First-principles data

## ordered Sn0.5Ge0.5Te (Cm)
MACE-MPA-0 (machine-learned potential) results
frequency of the lowest Γ-point optical mode (negative values denote imaginary frequencies): 67.08 1/cm

## PtCu2 (P-3m1)
GGA-PBE results
frequency of the lowest Γ-point optical mode (negative values denote imaginary frequencies): 79.06 1/cm

## In3AsSb2 (Imm2), biaxial ε_∥ = +2.25%, (001) plane
GGA-PBE results
frequency of the lowest Γ-point optical mode (negative values denote imaginary frequencies): 41.65 1/cm

## Hg7S6Se (R3m)
Stillinger-Weber (force field) results
frequency of the lowest Γ-point optical mode (negative values denote imaginary frequencies): 22.19 1/cm